First-principles data

WRu3 (space group I4/mmm, No. 139)
functional: HSE
density of states within about 0.2 eV of the Fermi level: 0.628 states/eV per atom
mean Fermi velocity: 6.386 10⁵ m/s
shear modulus (Hill average): 198.0 GPa
Young's modulus (Hill average): 500.1 GPa
elastic constant C11: 520.4 GPa
elastic constant C12: 274.4 GPa